Calculated properties

LaTiTaO₆ (P3̄1c) / MN15 / calculated Eg: 7.1 eV